Calculated properties

| formula | system | functional | remark | result |
|---|---|---|---|---|
| lanthanum-doped wurtzite Al0.75Sc0.25N (12.5% of cation sites) | stress-free, one quasi-random Al30Sc12La6N48 cell | r²SCAN+rVV10 | - | ECN of Al 3.9; mean bond length of aluminum atoms 1.918 Å; ECN of La 4.2; mean bond length of lanthanum atoms 2.344 Å; ECN of Sc 3.9; mean bond length of scandium atoms 2.101 Å |
| threefold-coordinated Si with back bonds to one Ge, one O and one Si near the interface of HfO2/SiO2 on Si-strained Si0.75Ge0.25(001) | 0.6 Å into the Si0.75Ge0.25 from interface 1, the upper (001) face of Si0.75Ge0.25 against SiO2, total charge 0, reaction: Si-H + H′2 → Si-H′ + HH′ | r2SCAN meta-GGA | one path at one site in one model; more than one step, with one saddle converged; only H's modes are counted; the same calculation in HSE06 missed its lab check | zero-point energy of the transition state minus that of the reactant state, with hydrogen -0.044 eV; ΔZPE of the forward barrier for D -0.031 eV; ΔZPE of the reverse barrier with hydrogen -0.013 eV; change in reverse barrier height due to zero-point energy, D case -0.009 eV; reaction-energy shift from zero-point motion for ¹H -0.031 eV; ZPE correction to ΔE_rxn with D in place of H -0.022 eV |
| bare TiN(100) | reaction MoCl5 → MoCl4* + Cl* at a full inhibitor layer of butylphosphonic acid (bound by BuPO3H2 → PC4H10O3* + ½ H2; 5.6 per nm²), less one molecule per cell,, 1.78 nm² cell | optB88-vdW//r²SCAN+rVV10 | not checked against measurements; a product has no bond to the surface, and might desorb | ΔEr for forming the adsorbed products from the non-interacting reactants -1.83 eV |
| Rh(211) with adsorbed SiH2Cl2 | - | rev-vdW-DF2 | - | shortest Cl-Rh distance (adsorbate Cl, surface Rh) 2.52 Å; d(Cl–Si) in the adsorbate 2.09 Å; d(Si–H) in the adsorbate 1.49 Å |
| a-Ta2O5 with a surface OH coverage of 4.7 per nm² | reaction C2H3O2* + H2O → AcOH + OH* at a full inhibitor layer of acetic acid (bound by AcOH + OH* → C2H3O2* + H2O; 3.9 per nm²), 1.27 nm² cell, gas at 10 Pa | transition-state theory on HSE06-D3(BJ)//r²SCAN+rVV10 | r2SCAN+rVV10 missed its lab check on layers' densities and losses; includes a rearrangement of the surface; one patch of a glass that a learned potential made; the reference surface relaxed to a lower form; the slab has a lower form | Arrhenius activation energy of the reaction from the adsorbed state at 250 °C 0.14 eV; decadic logarithm of the rate coefficient in s⁻¹ for reaction out of the adsorbed state at 250 °C 11.3 |
| W(110)-(2×1)-O (0.5 ML, threefold hollow sites) | reaction aniline → NHPh* + H* (by N-H scission, on the surface's metal atoms), 1.13 nm² cell | r²SCAN+rVV10 | - | qB(reacting W, TS) from Bader charge analysis 0.53 e; qB(reacting N, TS) from Bader charge analysis -1.18 e; qB(reacting H, TS) from Bader charge analysis 0.06 e |
| gas-phase dissociation TaCl(OMe) → Ta(OMe) + Cl | - | CCSD(T)//ωB97X-D3(BJ) | not checked against measurements; a ground state's spin is unsure; spin-contaminated | bond dissociation energy (BDE) at 0 K 5.30 eV |
| reaction 3 Ir(CH2CHCH2)3(g) + SiH2Cl2(g) → Ir3Si(s) + 9/2 CH3CHCH2(g) + 9/2 CH2CCH2(g) + 2 HCl(g) | - | ωB97M-V with measured sublimation enthalpies and rev-vdW-DF2's formation energy of the solid | this method missed its lab check | reaction enthalpy ΔH at T = 298 K 1.70 eV |